Relaxed structures from a DFT study of these cases:
- HfCl4 adsorbed on a full inhibitor layer of 3-hexyne (bound by hexyne + H* → C6H11*; 2.7 per nm²) on amorphous WO3 with 4.1 OH per nm² (a model of tungsten's native oxide)
- the reaction O-H* + HfCl4 → O-HfCl3* + HCl at a full inhibitor layer of 3-hexyne (bound by hexyne + H* → C6H11*; 2.7 per nm²) on amorphous WO3 with 4.1 OH per nm² (a model of tungsten's native oxide)
- the reaction O-[C6H11]* + HfCl4 → O-HfCl3* + [C6H11]Cl at a full inhibitor layer of 3-hexyne (bound by hexyne + H* → C6H11*; 2.7 per nm²) on amorphous WO3 with 4.1 OH per nm² (a model of tungsten's native oxide)
- HfCl4 adsorbed on a full inhibitor layer of 3-hexyne (bound by hexyne + H* → C6H11*; 2.7 per nm²), less one molecule per cell, on amorphous WO3 with 4.1 OH per nm² (a model of tungsten's native oxide)
- the reaction O-H* + HfCl4 → O-HfCl3* + HCl at a full inhibitor layer of 3-hexyne (bound by hexyne + H* → C6H11*; 2.7 per nm²), less one molecule per cell, on amorphous WO3 with 4.1 OH per nm² (a model of tungsten's native oxide)
- the reaction O-[C6H11]* + HfCl4 → O-HfCl3* + [C6H11]Cl at a full inhibitor layer of 3-hexyne (bound by hexyne + H* → C6H11*; 2.7 per nm²), less one molecule per cell, on amorphous WO3 with 4.1 OH per nm² (a model of tungsten's native oxide)

They can include metastable forms and reference structures, such as a clean host or a free molecule. Learned potentials proposed many of the starting structures, and made any amorphous part.

A slab (C18H36O75W24), relaxed in r2SCAN+rVV10 with the first 41 atoms held:
153
Lattice="13 0 0 -6.5 11.2583 0 0 0 30" pbc="T T F"
O 9.265 6.312 6
O 4.03 7.802 6.834
O 5.083 1.396 6.901
O 6.802 7.093 6.995
W 8.525 6.497 7.505
O 9.619 2.319 7.848
W 5.19 7.299 7.954
O -4.59 11.031 8.09
O 8.461 4.839 8.161
O -3.351 7.589 8.39
W 5.209 1.922 8.495
O -0.436 8.037 8.541
O 4.078 3.421 8.591
O 6.772 2.964 8.651
O 0 2.267 8.779
O 4.562 5.848 8.786
O 1.914 5.646 9.039
W 8.707 3.062 9.056
O 5.324 8.605 9.173
O 6.236 0.538 9.312
O -2.498 9.727 9.434
O 3.776 1.086 9.534
O 7.17 6.813 9.628
W -1.751 8.041 9.59
W 3.143 4.679 9.686
W -3.952 10.958 9.659
O -5.116 9.355 10.006
O -2.032 6.262 10.066
O 8.383 1.628 10.191
O 9.856 3.882 10.182
O 2.038 3.284 10.321
W 0.402 2.379 10.408
O 1.269 0.734 10.642
W 6.707 8.163 10.662
O -0.513 4.042 10.75
W 7.045 0.512 11.014
O 11.819 1.503 11.228
O 2.555 7.682 11.188
O 1.342 10.29 11.179
O 3.686 5.254 11.291
O -0.996 8.367 11.286
O 5.71 9.835 11.354
W -1.94 4.938 11.457
O 5.277 7.305 11.638
O 5.371 0.231 11.741
O -3.5 10.439 11.787
O 9.222 5.744 11.992
O 7.762 7.927 12.191
W 5.138 11.246 12.243
O -1.021 6.107 12.444
W 3.564 7.013 12.374
O 7.334 1.593 12.544
O 3.26 1.741 12.649
O 3.486 11.001 12.728
O 10.595 3.767 12.822
W 3.888 0.19 12.944
O 0.648 2.837 12.935
W -0.73 8.195 13.177
W 8.736 6.807 13.34
O 2.302 6.043 13.422
O -2.727 7.72 13.392
O 0.98 8.688 13.39
O 3.577 8.445 13.596
O 12.599 0.03 13.721
O -1.384 9.742 13.659
O 4.601 5.861 14.031
O 7.181 5.988 14.001
O 5.351 0.96 14.224
O 6.198 3.441 14.273
W 6.963 1.697 14.387
O 8.642 2.814 14.512
W 2.462 9.708 14.511
O -3.689 10.968 14.532
O 1.455 11.234 14.457
W 0.74 3.241 14.618
O 9.636 5.476 14.568
W 10.169 3.729 14.749
O -0.62 7.18 14.818
O 10.888 1.798 14.921
O 2.567 3.449 14.904
O -0.935 4.038 14.865
O 8.253 8.208 14.897
H -1.414 6.647 14.975
W 3.082 5.372 15.089
W 6.137 5.009 15.248
H 0.451 5.86 15.252
O 1.07 5.107 15.41
O 4.01 10.43 15.368
O 0.406 1.763 15.602
W -4.587 9.821 15.618
W 11.8 0.49 15.753
O 1.844 8.953 15.889
O 4.542 4.563 16.115
O 6.765 10.405 16.124
O 7.025 1.556 16.244
O 5.805 6.926 16.231
O 2.936 6.604 16.253
O 7.289 4.658 16.461
H 4.416 1.84 16.638
O 10.154 3.868 16.615
H -2.629 6.406 16.606
H -1.201 10.768 16.563
O -3.669 9.623 17.045
H 4.564 8.84 17.163
C 6.914 0.674 17.274
H 8.066 6.743 17.275
C 6.069 7.422 17.338
H -0.226 7.876 17.3
C 5.528 0.138 17.434
O 11.451 0.787 17.396
C -2.245 5.95 17.513
C 4.482 1.248 17.552
C -2.3 4.614 17.618
H 3.501 0.815 17.747
H 8.938 0.897 17.666
C 8.025 0.387 17.965
C 7.384 7.186 17.997
C 4.988 8.237 17.972
H 0.398 6.474 18.156
C -0.275 7.33 18.243
H 4.189 7.504 18.155
H 7.787 8.154 18.31
H -1.006 10.739 18.303
H 4.724 1.929 18.372
H -1.367 2.899 18.408
C -1.705 6.874 18.557
H -2.355 7.754 18.61
H 2.232 9.808 18.722
C -1.866 3.793 18.788
H 6.903 5.287 18.931
H 0.103 7.982 19.033
H 4.984 10.097 19.036
H 9.19 2.874 19.081
C 1.641 10.664 19.077
C 7.263 6.272 19.225
C 5.278 9.063 19.229
H 0.662 10.264 19.343
H -1.132 4.355 19.368
H 6.35 9.101 19.434
H -1.734 6.399 19.541
C 9.955 3.383 19.67
H 8.253 6.157 19.665
H 6.599 6.689 19.98
H 9.826 0.346 20.072
H 9.494 4.258 20.132
C 8.816 0.007 20.31
H 3.459 8.544 20.287
H 10.28 2.709 20.463
C 4.537 8.548 20.46
H 8.256 0.869 20.677
H 4.826 7.524 20.707
H 2.383 10.534 21.116
H 4.735 9.173 21.332

A slab (C18Cl4H36HfO75W24), relaxed in r2SCAN+rVV10 with the first 41 atoms held:
158
Lattice="13 0 0 -6.5 11.2583 0 0 0 30" pbc="T T F"
O 9.265 6.312 6
O 4.03 7.802 6.834
O 5.083 1.396 6.901
O 6.802 7.093 6.995
W 8.525 6.497 7.505
O 9.619 2.319 7.848
W 5.19 7.299 7.954
O -4.59 11.031 8.09
O 8.461 4.839 8.161
O -3.351 7.589 8.39
W 5.209 1.922 8.495
O -0.436 8.037 8.541
O 4.078 3.421 8.591
O 6.772 2.964 8.651
O 0 2.267 8.779
O 4.562 5.848 8.786
O 1.914 5.646 9.039
W 8.707 3.062 9.056
O 5.324 8.605 9.173
O 6.236 0.538 9.312
O -2.498 9.727 9.434
O 3.776 1.086 9.534
O 7.17 6.813 9.628
W -1.751 8.041 9.59
W 3.143 4.679 9.686
W -3.952 10.958 9.659
O -5.116 9.355 10.006
O -2.032 6.262 10.066
O 8.383 1.628 10.191
O 9.856 3.882 10.182
O 2.038 3.284 10.321
W 0.402 2.379 10.408
O 1.269 0.734 10.642
W 6.707 8.163 10.662
O -0.513 4.042 10.75
W 7.045 0.512 11.014
O 11.819 1.503 11.228
O 2.555 7.682 11.188
O 1.342 10.29 11.179
O 3.686 5.254 11.291
O -0.996 8.367 11.286
O 5.682 9.83 11.302
W -1.934 4.953 11.442
O 5.265 7.301 11.635
O 5.384 0.163 11.739
O -3.49 10.381 11.744
O 9.219 5.697 12.005
O 7.73 7.857 12.202
W 5.142 11.235 12.216
O -1.013 6.117 12.429
W 3.559 7.031 12.375
O 7.289 1.655 12.534
O 3.243 1.665 12.626
O 3.483 11.017 12.711
O 0.483 2.548 12.806
O 10.663 3.763 12.844
W 3.883 0.119 12.92
W -0.691 8.197 13.185
O -2.747 7.725 13.309
O 1.017 8.805 13.335
O 2.23 6.125 13.396
W 8.769 6.778 13.365
O 3.603 8.481 13.575
O -1.384 9.703 13.728
O 6.126 11.188 13.674
O 7.176 5.963 14.126
O 5.346 0.931 14.176
O 2.407 3.715 14.16
O 4.543 5.924 14.154
O 7.968 0.062 14.424
W 6.904 1.719 14.396
W 0.727 3.07 14.442
O 6.124 3.475 14.398
W 2.455 9.779 14.419
O -3.728 10.859 14.442
O 9.675 5.454 14.545
O 8.694 2.857 14.611
W 10.248 3.699 14.72
O 11.139 1.922 14.799
O -0.59 4.264 14.752
H -0.651 6.233 14.8
O -0.571 7.203 14.751
O 8.271 8.166 14.913
W 2.941 5.381 15.028
W 6.088 5.072 15.325
O 4.024 10.566 15.297
O 0.588 1.613 15.501
W -4.585 9.788 15.621
W 11.885 0.476 15.714
O 1.936 9.091 15.868
O 2.282 6.622 15.981
O 6.744 10.352 16.142
O 6.959 1.545 16.235
O 4.346 4.653 16.225
O 1.743 4.172 16.418
O 5.729 6.938 16.364
Cl 3.625 1.662 16.487
O 10.485 3.95 16.551
O 7.159 4.663 16.585
H -2.51 6.483 16.566
H -0.785 10.752 16.606
H 1.189 4.802 16.908
O -3.615 9.6 17.006
C 7.237 0.776 17.318
O 11.504 0.887 17.318
C -1.835 6.067 17.306
H 8.087 6.716 17.26
C -1.757 4.733 17.402
C 6.098 7.429 17.453
H 0.473 9.945 17.521
C -0.157 10.839 17.496
H -0.908 7.941 17.575
H 4.304 8.529 17.56
H 8.743 2.105 17.833
H -0.411 3.152 17.823
Hf 3.334 3.534 17.938
C 7.461 7.204 18.004
C 8.253 1.172 18.099
C -1.074 7.033 18.16
C 5.087 8.176 18.239
H 7.89 8.186 18.226
C -0.946 3.936 18.365
H -0.084 6.639 18.405
H -1.75 10.069 18.725
H 5.55 10.217 18.744
C -1.04 10.894 18.744
H 4.89 0.562 18.784
H -0.197 4.585 18.824
H 4.598 7.349 18.789
Cl 2.677 5.64 18.942
H 10.475 2.611 19.016
Cl 5.386 3.36 19.064
H 7.031 5.384 19.106
H -2.771 7.857 19.243
C 5.541 9.243 19.239
H 9.811 0.359 19.253
C 8.721 0.451 19.31
Cl 1.918 2.28 19.346
C 7.426 6.377 19.301
H 1.815 10.695 19.324
C -1.79 3.28 19.457
C -1.808 7.387 19.457
H 6.566 9.061 19.567
H 8.443 6.281 19.68
H -0.447 10.821 19.656
H -1.152 2.691 20.117
H -2.313 4.031 20.053
H -1.987 6.493 20.056
H 6.816 6.852 20.069
H -1.221 8.086 20.055
H 3.584 9.382 20.169
C 4.63 9.278 20.46
C 8.351 1.179 20.609
H 8.762 2.19 20.62
H 7.269 1.263 20.714
H 4.717 8.352 21.034
H 4.882 10.111 21.118
H 8.747 0.642 21.472

A slab (C18Cl3H35HfO75W24), relaxed in r2SCAN+rVV10 with the first 41 atoms held:
156
Lattice="13 0 0 -6.5 11.2583 0 0 0 30" pbc="T T F"
O 9.265 6.312 6
O 4.03 7.802 6.834
O 5.083 1.396 6.901
O 6.802 7.093 6.995
W 8.525 6.497 7.505
O 9.619 2.319 7.848
W 5.19 7.299 7.954
O -4.59 11.031 8.09
O 8.461 4.839 8.161
O -3.351 7.589 8.39
W 5.209 1.922 8.495
O -0.436 8.037 8.541
O 4.078 3.421 8.591
O 6.772 2.964 8.651
O 0 2.267 8.779
O 4.562 5.848 8.786
O 1.914 5.646 9.039
W 8.707 3.062 9.056
O 5.324 8.605 9.173
O 6.236 0.538 9.312
O -2.498 9.727 9.434
O 3.776 1.086 9.534
O 7.17 6.813 9.628
W -1.751 8.041 9.59
W 3.143 4.679 9.686
W -3.952 10.958 9.659
O -5.116 9.355 10.006
O -2.032 6.262 10.066
O 8.383 1.628 10.191
O 9.856 3.882 10.182
O 2.038 3.284 10.321
W 0.402 2.379 10.408
O 1.269 0.734 10.642
W 6.707 8.163 10.662
O -0.513 4.042 10.75
W 7.045 0.512 11.014
O 11.819 1.503 11.228
O 2.555 7.682 11.188
O 1.342 10.29 11.179
O 3.686 5.254 11.291
O -0.996 8.367 11.286
O 5.674 9.821 11.283
W -1.926 4.955 11.44
O 5.247 7.305 11.64
O 5.38 0.17 11.748
O -3.495 10.394 11.772
O 9.238 5.699 11.988
O 7.732 7.848 12.192
W 5.135 11.226 12.2
O -0.996 6.115 12.425
W 3.564 7.04 12.376
O 7.26 1.669 12.531
O 3.237 1.681 12.649
O 0.57 2.565 12.704
O 3.478 10.998 12.692
O 10.677 3.757 12.83
W 3.888 0.138 12.94
W -0.699 8.198 13.183
O -2.721 7.723 13.312
O 1.019 8.8 13.313
W 8.787 6.77 13.354
O 2.215 6.106 13.484
O 3.591 8.452 13.577
O 6.132 11.165 13.648
O -1.373 9.71 13.733
O 4.605 5.809 14.127
O 7.246 5.916 14.072
O 5.303 0.964 14.213
O 7.953 0.071 14.405
W 6.855 1.807 14.387
W 0.709 3.027 14.371
O 6.184 3.501 14.421
W 2.397 9.798 14.416
O 2.381 3.662 14.451
O 9.721 5.449 14.538
O -3.695 10.9 14.511
O 8.742 2.829 14.601
O 11.194 1.909 14.724
W 10.273 3.691 14.708
O -0.552 4.258 14.728
H -0.65 6.231 14.779
O -0.535 7.198 14.751
O 8.278 8.163 14.886
W 3.036 5.483 15.049
O 4.002 10.553 15.281
O 0.597 1.603 15.468
W 6.243 5.189 15.459
W -4.588 9.777 15.621
W 11.872 0.452 15.677
O 1.834 9.116 15.853
O 2.854 6.851 16.046
O 6.748 10.369 16.112
O 6.95 1.6 16.226
O 4.463 4.494 16.234
O 5.912 6.772 16.385
O 10.547 3.894 16.542
O 7.424 4.598 16.526
H -2.413 6.418 16.593
H -1.054 11.047 16.645
O 1.933 4.595 16.66
O -3.65 9.581 17.027
H 1.519 5.307 17.169
H 0.21 9.967 17.185
C 7.199 0.771 17.28
O 11.496 0.892 17.274
C -1.747 5.983 17.332
H 4.213 8.296 17.345
C -1.685 4.648 17.407
C -0.295 10.909 17.42
H 8.168 6.937 17.47
C 6.113 7.47 17.537
H -0.757 7.824 17.634
Cl 2.729 1.572 17.711
H 8.79 1.985 17.781
H -0.357 3.05 17.834
Hf 3.546 3.743 17.872
C 5.118 8.273 17.948
C 8.25 1.079 18.048
C -1.008 6.934 18.22
C 7.441 7.28 18.212
C -0.902 3.829 18.377
H -0.06 6.503 18.557
H 7.786 8.259 18.554
H -1.817 10.117 18.717
C -0.982 10.813 18.783
H -0.161 4.469 18.858
H 4.951 10.138 18.908
H 10.476 2.53 18.981
Cl 5.545 3.288 19.001
H 5.126 0.522 19.094
H 7.221 5.292 19.051
H -2.76 7.825 19.145
H 9.797 0.246 19.202
C 8.706 0.324 19.246
C 5.14 9.094 19.186
H 1.818 10.563 19.225
C -1.785 3.179 19.443
C 7.42 6.305 19.389
C -1.827 7.345 19.448
Cl 2.599 5.061 19.586
H -0.302 10.46 19.558
H 3.086 8.604 19.71
H 6.122 9.069 19.661
H 8.386 6.312 19.896
H 10.695 3.937 20.031
H -1.18 2.57 20.117
H -2.073 6.471 20.054
H 6.652 6.58 20.114
H -1.27 8.049 20.068
C 4.068 8.64 20.184
C 8.315 1.014 20.558
H 8.705 2.033 20.591
H 4.287 7.639 20.558
H 7.231 1.075 20.658
H 4.014 9.324 21.033
H 8.714 0.469 21.415

A slab (C18H36O75W24), relaxed in r2SCAN+rVV10 with the first 41 atoms held:
153
Lattice="13 0 0 -6.5 11.2583 0 0 0 30" pbc="T T F"
O 9.265 6.312 6
O 4.03 7.802 6.834
O 5.083 1.396 6.901
O 6.802 7.093 6.995
W 8.525 6.497 7.505
O 9.619 2.319 7.848
W 5.19 7.299 7.954
O -4.59 11.031 8.09
O 8.461 4.839 8.161
O -3.351 7.589 8.39
W 5.209 1.922 8.495
O -0.436 8.037 8.541
O 4.078 3.421 8.591
O 6.772 2.964 8.651
O 0 2.267 8.779
O 4.562 5.848 8.786
O 1.914 5.646 9.039
W 8.707 3.062 9.056
O 5.324 8.605 9.173
O 6.236 0.538 9.312
O -2.498 9.727 9.434
O 3.776 1.086 9.534
O 7.17 6.813 9.628
W -1.751 8.041 9.59
W 3.143 4.679 9.686
W -3.952 10.958 9.659
O -5.116 9.355 10.006
O -2.032 6.262 10.066
O 8.383 1.628 10.191
O 9.856 3.882 10.182
O 2.038 3.284 10.321
W 0.402 2.379 10.408
O 1.269 0.734 10.642
W 6.707 8.163 10.662
O -0.513 4.042 10.75
W 7.045 0.512 11.014
O 11.819 1.503 11.228
O 2.555 7.682 11.188
O 1.342 10.29 11.179
O 3.686 5.254 11.291
O -0.996 8.367 11.286
O 5.693 9.832 11.333
W -1.936 4.94 11.452
O 5.266 7.3 11.632
O 5.368 0.199 11.73
O -3.5 10.399 11.776
O 9.235 5.74 11.995
O 7.742 7.888 12.196
W 5.128 11.24 12.228
O -1.011 6.109 12.439
W 3.573 7.027 12.37
O 7.272 1.641 12.525
O 3.223 1.693 12.628
O 3.478 10.98 12.735
O 10.605 3.766 12.807
W 3.885 0.158 12.934
O 0.62 2.841 12.882
W -0.715 8.182 13.171
W 8.754 6.791 13.354
O -2.723 7.722 13.39
O 1 8.674 13.372
O 2.336 6.013 13.457
O 3.581 8.453 13.579
O 12.616 0.001 13.683
O -1.361 9.724 13.664
O 4.631 5.84 14.038
O 7.244 5.888 14.021
O 5.308 0.956 14.202
W 6.851 1.84 14.36
O 6.131 3.489 14.354
O 1.43 11.228 14.417
O 8.648 2.831 14.455
W 2.437 9.762 14.465
O -3.679 10.905 14.526
W 0.738 3.265 14.559
O 9.699 5.485 14.596
O 2.618 3.493 14.697
W 10.174 3.709 14.729
O 10.942 1.802 14.808
O -0.898 4.08 14.825
O -0.612 7.155 14.809
H -1.404 6.599 14.891
O 8.205 8.178 14.874
W 3.158 5.301 15.06
W 6.22 5.198 15.443
H 0.525 5.814 15.371
O 3.995 10.459 15.35
O 0.45 1.792 15.528
O 1.15 5.069 15.517
W -4.608 9.786 15.611
W 11.806 0.493 15.7
O 1.85 8.945 15.863
O 4.503 4.575 16.137
O 6.776 10.472 16.089
O 7.008 1.604 16.2
O 2.982 6.7 16.237
H 2.388 7.498 16.196
O 6.048 6.801 16.374
H -1.115 10.711 16.433
O 7.371 4.49 16.474
O 10.162 3.742 16.594
H 4.43 1.735 16.739
H -1.499 5.87 16.696
O -3.702 9.569 17.04
C 6.993 0.63 17.16
C 5.641 0.02 17.337
O 11.466 0.87 17.326
H 4.651 8.525 17.257
H 8.393 6.898 17.385
H 9.001 0.967 17.513
C 6.369 7.451 17.542
C 4.566 1.079 17.6
C -2.333 4.277 17.733
C -1.643 5.427 17.672
H -0.377 7.896 17.682
C 8.139 0.368 17.795
H 3.613 0.596 17.817
C 5.503 8.402 17.922
C 7.619 6.912 18.164
H -0.826 10.56 18.156
H 7.435 5.854 18.373
H -1.994 8.074 18.357
H 4.837 1.703 18.454
H 2.647 9.906 18.473
H 8.217 3.356 18.597
C -0.998 7.673 18.554
H 10.587 2.438 18.739
C -1.044 6.17 18.82
C 1.86 10.581 18.832
H 5.029 10.186 18.941
C 10.356 3.482 18.96
H -0.021 5.808 18.992
H 0.968 9.965 18.957
H -4.535 8.615 19.221
C 5.498 9.225 19.167
C 8.9 3.612 19.408
C 8.178 7.582 19.41
H -0.579 8.203 19.412
H 6.506 9.448 19.509
H 8.684 4.634 19.727
H -1.595 5.964 19.742
H -3.921 7.046 19.716
H -1.97 3.794 19.76
H 3.69 8.316 19.976
H 9.7 0.501 20.073
H 8.701 2.947 20.249
H 7.48 7.552 20.246
C 2.283 11.174 20.177
C 4.713 8.532 20.289
H 8.006 0.577 20.565
H 5.179 7.582 20.557
H 2.464 10.39 20.913
H 4.673 9.162 21.18

A slab (C18Cl4H36HfO75W24), relaxed in r2SCAN+rVV10 with the first 41 atoms held:
158
Lattice="13 0 0 -6.5 11.2583 0 0 0 30" pbc="T T F"
O 9.265 6.312 6
O 4.03 7.802 6.834
O 5.083 1.396 6.901
O 6.802 7.093 6.995
W 8.525 6.497 7.505
O 9.619 2.319 7.848
W 5.19 7.299 7.954
O -4.59 11.031 8.09
O 8.461 4.839 8.161
O -3.351 7.589 8.39
W 5.209 1.922 8.495
O -0.436 8.037 8.541
O 4.078 3.421 8.591
O 6.772 2.964 8.651
O 0 2.267 8.779
O 4.562 5.848 8.786
O 1.914 5.646 9.039
W 8.707 3.062 9.056
O 5.324 8.605 9.173
O 6.236 0.538 9.312
O -2.498 9.727 9.434
O 3.776 1.086 9.534
O 7.17 6.813 9.628
W -1.751 8.041 9.59
W 3.143 4.679 9.686
W -3.952 10.958 9.659
O -5.116 9.355 10.006
O -2.032 6.262 10.066
O 8.383 1.628 10.191
O 9.856 3.882 10.182
O 2.038 3.284 10.321
W 0.402 2.379 10.408
O 1.269 0.734 10.642
W 6.707 8.163 10.662
O -0.513 4.042 10.75
W 7.045 0.512 11.014
O 11.819 1.503 11.228
O 2.555 7.682 11.188
O 1.342 10.29 11.179
O 3.686 5.254 11.291
O -0.996 8.367 11.286
O 5.691 9.829 11.327
W -1.939 4.937 11.454
O 5.264 7.295 11.631
O 5.365 0.172 11.723
O -3.507 10.383 11.767
O 9.237 5.747 11.98
O 7.741 7.875 12.19
W 5.124 11.235 12.224
O -1.008 6.105 12.436
W 3.579 7.027 12.358
O 7.231 1.638 12.54
O 3.237 1.683 12.604
O 3.474 10.956 12.724
O 10.598 3.761 12.803
W 3.881 0.143 12.923
O 0.625 2.815 12.906
W -0.697 8.178 13.164
O 1.019 8.674 13.333
W 8.781 6.79 13.355
O -2.707 7.719 13.377
O 2.31 6.029 13.471
O 3.596 8.415 13.589
O -1.351 9.711 13.667
O 6.113 11.242 13.675
O 4.612 5.66 13.949
O 7.228 5.888 13.998
O 5.289 0.928 14.214
W 6.827 1.807 14.405
W 2.424 9.753 14.447
O 1.418 11.216 14.412
O 8.62 2.811 14.465
O 6.064 3.454 14.487
O -3.716 10.898 14.494
W 0.72 3.238 14.583
O 9.686 5.468 14.568
O 2.656 3.439 14.678
W 10.155 3.676 14.725
O 10.941 1.783 14.784
O -0.89 4.065 14.818
O -0.58 7.148 14.793
H -1.368 6.592 14.901
O 8.216 8.16 14.853
W 3.157 5.211 14.97
O 3.969 10.441 15.331
W 6.287 5.221 15.435
H 0.558 5.786 15.41
O 0.438 1.765 15.542
O 1.186 5.038 15.529
W -4.634 9.776 15.589
W 11.777 0.461 15.707
O 1.823 8.918 15.826
O 3.063 6.756 16.128
H 2.434 7.538 16.078
O 6.734 10.43 16.088
O 6.987 1.534 16.226
O 4.461 4.708 16.28
O 5.884 6.753 16.335
O 7.492 4.596 16.455
H -1.285 10.789 16.527
H 4.352 1.88 16.642
O 10.189 3.738 16.572
H -1.49 5.873 16.699
O -3.708 9.594 17
C 6.839 0.661 17.27
O 11.397 0.86 17.31
C 5.444 0.148 17.406
C 4.403 1.261 17.54
H 3.419 0.823 17.714
H 8.852 0.862 17.719
C -2.298 4.249 17.72
C -1.611 5.404 17.667
Hf 4.461 6.455 17.819
H 0.376 7.361 17.755
C 7.919 0.385 18.011
H -1.207 8.109 17.987
H 1.037 0.198 18.323
H 0.246 2.566 18.316
H -1.104 10.739 18.267
H 4.634 1.913 18.386
Cl 4.307 8.719 18.389
C -0.452 7.475 18.459
H 8.216 3.432 18.648
H 1.965 2.516 18.728
H 10.528 2.42 18.762
C -1.031 6.119 18.842
H 1.765 9.722 18.814
Cl 2.566 5.443 18.851
H 8.393 7.161 18.94
C 10.368 3.482 18.955
C 0.968 2.224 19.061
H -3.239 8.274 19.072
H 7.405 9.366 19.052
C 1.47 10.715 19.176
C 0.871 0.718 19.273
H -0.245 5.501 19.293
Cl 6.004 5.572 19.335
H -0.069 7.994 19.338
C 8.932 3.738 19.411
H -0.151 0.453 19.567
H 8.771 4.798 19.606
H -1.796 6.242 19.615
C -4.114 7.884 19.591
H 0.478 10.596 19.619
H -1.927 3.777 19.735
H 9.964 0.038 19.795
C -5.077 9.015 19.948
H 0.769 2.763 19.991
C 2.472 11.168 20.234
C 1.849 0.225 20.305
H 8.718 3.186 20.327
H -3.779 7.364 20.489
H 7.145 8.63 20.618
C -4.428 10.201 20.584
H 8.67 0.86 20.677
H 2.382 0.978 20.877
H 2.553 10.43 21.032
Cl -3.287 9.812 21.862

A slab (C12Cl3H25HfO75W24), relaxed in r2SCAN+rVV10 with the first 41 atoms held:
140
Lattice="13 0 0 -6.5 11.2583 0 0 0 30" pbc="T T F"
O 9.265 6.312 6
O 4.03 7.802 6.834
O 5.083 1.396 6.901
O 6.802 7.093 6.995
W 8.525 6.497 7.505
O 9.619 2.319 7.848
W 5.19 7.299 7.954
O -4.59 11.031 8.09
O 8.461 4.839 8.161
O -3.351 7.589 8.39
W 5.209 1.922 8.495
O -0.436 8.037 8.541
O 4.078 3.421 8.591
O 6.772 2.964 8.651
O 0 2.267 8.779
O 4.562 5.848 8.786
O 1.914 5.646 9.039
W 8.707 3.062 9.056
O 5.324 8.605 9.173
O 6.236 0.538 9.312
O -2.498 9.727 9.434
O 3.776 1.086 9.534
O 7.17 6.813 9.628
W -1.751 8.041 9.59
W 3.143 4.679 9.686
W -3.952 10.958 9.659
O -5.116 9.355 10.006
O -2.032 6.262 10.066
O 8.383 1.628 10.191
O 9.856 3.882 10.182
O 2.038 3.284 10.321
W 0.402 2.379 10.408
O 1.269 0.734 10.642
W 6.707 8.163 10.662
O -0.513 4.042 10.75
W 7.045 0.512 11.014
O 11.819 1.503 11.228
O 2.555 7.682 11.188
O 1.342 10.29 11.179
O 3.686 5.254 11.291
O -0.996 8.367 11.286
O 5.693 9.829 11.331
W -1.939 4.936 11.453
O 5.265 7.294 11.63
O 5.365 0.175 11.727
O -3.506 10.381 11.773
O 9.237 5.748 11.979
O 7.742 7.877 12.19
W 5.127 11.237 12.227
O -1.007 6.102 12.436
W 3.58 7.029 12.358
O 7.237 1.638 12.539
O 3.229 1.673 12.623
O 3.477 10.96 12.731
O 10.598 3.758 12.801
W 3.883 0.135 12.933
O 0.622 2.813 12.895
W -0.688 8.179 13.164
O 1.025 8.677 13.334
W 8.783 6.794 13.354
O -2.707 7.722 13.376
O 2.309 6.031 13.465
O 3.6 8.419 13.59
O -1.342 9.711 13.672
O 6.114 11.251 13.679
O 4.611 5.664 13.944
O 7.227 5.894 13.998
O 5.296 0.927 14.215
W 6.832 1.811 14.401
O 1.424 11.218 14.418
O 8.624 2.812 14.462
O 6.068 3.457 14.476
W 2.437 9.759 14.455
O -3.691 10.88 14.519
W 0.72 3.241 14.571
O 9.686 5.469 14.564
O 2.655 3.439 14.664
W 10.158 3.678 14.724
O 10.944 1.788 14.806
O -0.889 4.07 14.81
O -0.575 7.142 14.788
H -1.355 6.57 14.878
O 8.216 8.158 14.858
W 3.157 5.21 14.963
O 3.977 10.447 15.344
W 6.287 5.222 15.43
H 0.559 5.784 15.404
O 0.444 1.773 15.538
O 1.186 5.035 15.519
W -4.621 9.764 15.613
W 11.791 0.466 15.721
O 1.83 8.917 15.828
O 3.057 6.747 16.125
H 2.435 7.535 16.078
O 6.751 10.439 16.092
O 6.992 1.547 16.223
O 4.46 4.696 16.268
O 5.872 6.743 16.341
O 7.49 4.592 16.45
H -1.296 10.816 16.539
H 4.36 1.909 16.617
O 10.19 3.753 16.57
H -1.547 5.929 16.691
O -3.708 9.553 17.03
C 6.837 0.683 17.271
O 11.43 0.862 17.328
C 5.437 0.183 17.41
C 4.407 1.31 17.528
H 3.416 0.892 17.71
H 8.851 0.868 17.72
C -2.316 4.286 17.715
C -1.663 5.461 17.66
H 0.132 7.575 17.71
Hf 4.448 6.42 17.82
C 7.913 0.402 18.015
H -1.484 8.196 18.067
H -1.116 10.783 18.277
H 4.648 1.979 18.356
Cl 4.219 8.673 18.401
C -0.656 7.605 18.467
H 8.215 3.42 18.654
H 10.542 2.457 18.761
Cl 2.565 5.333 18.807
C -1.115 6.2 18.836
H 1.728 9.74 18.838
C 10.367 3.517 18.952
C 1.455 10.743 19.189
H -0.27 5.64 19.255
Cl 6.012 5.588 19.343
H -0.256 8.122 19.339
C 8.927 3.753 19.409
H 8.746 4.814 19.584
H -1.868 6.246 19.63
H 0.465 10.65 19.64
H -1.933 3.824 19.731
H 9.964 0.035 19.788
C 2.473 11.19 20.234
H 8.727 3.215 20.336
H 8.693 0.893 20.667
H 2.546 10.461 21.041
